Calculated properties

When Rh_Ti defect at a depth of 4.6 Å in Si/Ti-terminated C54-TiSi2(131) (unit cell with a < b < c) is calculated with rev-vdW-DF2 (remark: this method missed its lab check on pure metals), the formation energy of substitutional Rh on the Ti site (referenced to the elemental solids) is 0.41 eV.